DFT results

BaInAlTe4 (P4/nbm) | DFT (r2SCAN) | computed energy gap 1.3 eV
Ir3Si2 (P-3m1) | DFT (LDA) | shear modulus 116 GPa | E 307 GPa
Mo3Co3N (Fd-3m) | r2SCAN+rVV10 | largest atom-resolved magnetic moment 1.91 Bohr magnetons | saturation magnetisation μ_0M_s 0.82 T | Fermi-level spin polarization magnitude 32 % | FM stabilisation energy against the most favourable competing order 82 meV per magnetic atom
CaRu2O6 (P-31m) | hybrid DFT (HSE06) | computed lowest direct bandgap 2.52 eV
LiScNiSn (F-43m) | DFT (r2SCAN) | E_f -0.6 eV atom⁻¹
Sc5Si6 (Cmmm) | DFT (r2SCAN) | K_0 106 GPa
lautite (CuAsS) | DFT (r2SCAN) | elongation of the Wulff shape 1.02 | particle flatness (Wulff model) 1.112 | area fraction of the dominant facet family in the Wulff shape 23 % | average surface energy of the equilibrium crystal shape 0.47 J m-2 | ΔE_f (5 nm particle) -0.167 eV atom⁻¹ | sphericity (Wulff construction) 0.95
MnCo5Al4 (P4/mmm), (110) surface, slab: large | learned potential, on a structure that it relaxed and DFT didn't | nitrogen adsorption energy predicted by a machine-learning interatomic potential on a structure optimised by the potential rather than by DFT -1.31 eV | oxygen adsorption energy predicted by a machine-learning interatomic potential on a structure optimised by the potential rather than by DFT -0.85 eV | MLIP-predicted adsorption energy difference (N minus O) at the MLIP-optimized geometry without DFT reoptimization -0.45 eV
Zn3BeTe4 (I-42m), (102) surface | DFT (r2SCAN) (remark: on (102), next to Be and Te) | r2SCAN H2(g) dissociative chemisorption barrier 1.205 eV | E_TS for H2 dissociation in r2SCAN 1.20 eV | adsorption energy ΔE_ads of H2 dissociated into neighboring fragments, calculated with r2SCAN 1.19 eV
WC-type zirconium monotelluride | DFT (r2SCAN) | shear modulus 58 GPa | E 147 GPa
Ra12CaAu7 (R-3) | DFT (r2SCAN) | magnetic moment 0.0 Bohr magnetons per atom
Cs8Cd7In8CrF48 (P1) | DFT (r2SCAN) | cell volume per atom 18 A^3/atom